compound; theory; Ti-C distance in the transition state (breaking bond) [Å]; magnitude of the transition state's imaginary frequency (rigid slab) [cm-1]; net Bader charge on the adsorbate in the transition state [e]; zero-point correction to the forward barrier [eV]
the reaction Ti(CH3C(CH2)CH3)Br3* → TiBr3* + CH3C(CH2)CH3* on Al-terminated Al3Ti(110); rev-vdW-DF2; 4.03; 41; -2.24; -0.03